Calculated properties

HSE06-D3(BJ)//r2SCAN+rVV10 predicts that the reaction [C4H9O3P]H* + MoO2Cl2 → [C4H9O3P]MoO2Cl* + HCl at a full inhibitor layer of butylphosphonic acid (bound by BuPO3H2 + OH* → PC4H10O3* + H2O; 3.4 per nm²), less one molecule per cell, on amorphous SiO$_{2}$ with 4.1×10¹⁴ OH/cm² (1.45 nm² surface unit cell) (remark: not checked against measurements; a chelated product may be lower; one patch of a glass that a learned potential made; the slab has a lower form) has a reaction energy from the separated reactants to the adsorbed products of -0.78 eV and a reaction energy from the separated reactants to the separated products of -0.30 eV.
PBEsol ΔSCF on r2SCAN+rVV10 geometries predicts that a Cl atom (bonded to Hf of the surface; accepting an H bond from O) of reacted SiCl4 (split into Cl3Si (on Hf and O) and Cl (on Hf)) on hydroxylated m-HfO$_{2}$($\bar{1}$11) with terminal and bridging OH coverages of 2.3 and 2.3 nm⁻² (surface concentration Γ = 0.76 nm⁻²) (remark: its lab check passed, but had no case like this; other products may be lower) has a Cl 2p3/2 core-electron binding energy (CEBE) from the adsorbate-free substrate's vacuum level on a scale anchored to one measured line of 202.81 eV.
r²SCAN gives Tc at the Ga position in InGaZnO4 in P2/m (ordered cations, ground-state configuration in each charge state) (remark: the supercell may bias an open shell's anisotropy; not checked against measurements) a dΔE_f/dε for (001) in-plane biaxial strain (positive in tension), q = +1, ε$_{F}$ = 0 at the VBM of 9 meV/% and a formation energy strain slope, uniaxial tension ∥ [100], q = +1, E$_{F}$ − E$_{VBM}$ = 0 of 38 meV/%.